r2SCAN gives LiSr2Ge6 (Amm2) an intermediate principal plasma energy normalized to the largest of 0.95, a solar absorptance α_s (flat surface) of 35 %, a daylight transmittance at a film thickness of 10 nm of 39 %, a −ε_1/ε_2 at 633 nm of 0.37, a power reflection coefficient at 633 nm of 65 % and a reflectance contrast between polarisations at 633 nm of 38 points.
r2SCAN gives Ba2Pd (R-3m) an intermediate principal plasma energy normalized to the largest of 0.99, a solar absorptance α_s (flat surface) of 53 %, a daylight transmittance at a film thickness of 10 nm of 48 %, a −ε_1/ε_2 at 633 nm of 0.17, a power reflection coefficient at 633 nm of 47 % and a reflectance contrast between polarisations at 633 nm of 4 points.
r2SCAN gives La8BiSe7 (Fm-3m) an intermediate principal plasma energy normalized to the largest of 1, a solar absorptance α_s (flat surface) of 52 %, a daylight transmittance at a film thickness of 10 nm of 65 %, a −ε_1/ε_2 at 633 nm of 0.00, a power reflection coefficient at 633 nm of 16 % and a reflectance contrast between polarisations at 633 nm of 0 points.
r2SCAN+rVV10 gives BiTe (R-3m) an intermediate principal plasma energy normalized to the largest of 1, a solar absorptance α_s (flat surface) of 6 %, a −ε_1/ε_2 at 350 nm of 4.31, a power reflection coefficient at 350 nm of 86 % and a reflectance contrast between polarisations at 350 nm of 1 points.
r2SCAN gives Cu₄Ga₉Mn₂ (P3̄m1, #164) an intermediate principal plasma energy normalized to the largest of 1, a solar absorptance α_s (flat surface) of 36 %, a daylight transmittance at a film thickness of 10 nm of 15 %, a −ε_1/ε_2 at 633 nm of 0.03, a power reflection coefficient at 633 nm of 60 % and a reflectance contrast between polarisations at 633 nm of 4 points.
r2SCAN predicts that Li₈Na₄SbSn₃ (P6₃mc, #186) has an intermediate principal plasma energy normalized to the largest of 1, a solar absorptance α_s (flat surface) of 60 %, a daylight transmittance at a film thickness of 10 nm of 44 %, a −ε_1/ε_2 at 633 nm of 0.00, a power reflection coefficient at 633 nm of 39 % and a reflectance contrast between polarisations at 633 nm of 34 points.
r2SCAN gives N₅Nb₄ (I4/m, #87) an intermediate principal plasma energy normalized to the largest of 0.37, a solar absorptance α_s (flat surface) of 39 %, a daylight transmittance at a film thickness of 10 nm of 27 %, a −ε_1/ε_2 at 633 nm of 0.29, a power reflection coefficient at 633 nm of 67 % and a reflectance contrast between polarisations at 633 nm of 3 points.
r2SCAN predicts that K2Na6PdGa (P4/nmm) has an intermediate principal plasma energy normalized to the largest of 1, a solar absorptance α_s (flat surface) of 14 %, a daylight transmittance at a film thickness of 10 nm of 77 %, a −ε_1/ε_2 at 633 nm of 4.27, a power reflection coefficient at 633 nm of 86 % and a reflectance contrast between polarisations at 633 nm of 7 points.
r2SCAN predicts that GaGe₂Li₃ (Cmcm, #63) has an intermediate principal plasma energy normalized to the largest of 0.39, a solar absorptance α_s (flat surface) of 39 %, a daylight transmittance at a film thickness of 10 nm of 37 %, a −ε_1/ε_2 at 633 nm of 0.00, a power reflection coefficient at 633 nm of 58 % and a reflectance contrast between polarisations at 633 nm of 60 points.
r2SCAN predicts that MgTi3N4 (Cmmm) has an intermediate principal plasma energy normalized to the largest of 1, a solar absorptance α_s (flat surface) of 49 %, a daylight transmittance at a film thickness of 200 nm of 2 %, a −ε_1/ε_2 at 555 nm of 0.00, a power reflection coefficient at 555 nm of 19 % and a reflectance contrast between polarisations at 555 nm of 5 points.
r2SCAN gives GeTh (Fm3̄m, #225) an intermediate principal plasma energy normalized to the largest of 1, a solar absorptance α_s (flat surface) of 52 %, a daylight transmittance at a film thickness of 10 nm of 33 %, a −ε_1/ε_2 at 633 nm of 0.00, a power reflection coefficient at 633 nm of 42 % and a reflectance contrast between polarisations at 633 nm of 0 points.
r2SCAN gives CuMg₂ (Fddd, #70) an intermediate principal plasma energy normalized to the largest of 0.91, a solar absorptance α_s (flat surface) of 16 %, a daylight transmittance at a film thickness of 10 nm of 26 %, a −ε_1/ε_2 at 800 nm of 1.41, a power reflection coefficient at 800 nm of 85 % and a reflectance contrast between polarisations at 800 nm of 3 points.